Computed values

Q: What does DFT-r2SCAN give for CaVSeO6 (space group P-31c)?
A: The energy offset ΔE to the next same-spin valence band is 0.00 eV.

Q: What does r2SCAN+U give for FrMo3O8 (space group P-3m1)?
A: The energy offset ΔE to the next same-spin valence band is 0.14 eV.

Task: estimate the r2SCAN+U+rVV10 result for Na3Tl3CoBr8 (space group R-3m).
Answer: energy offset ΔE to the next same-spin valence band 0.28 eV

Task: estimate the r2SCAN+rVV10 result for Gd6RuCl10 (space group P-1).
Answer: energy offset ΔE to the next same-spin valence band 0.61 eV